Calculated properties

We ran r2SCAN on the point defect H_i^0 in Al3N2As in P63mc (48-atom host supercell) and found that its largest shift of a host atom is 0.153 Å.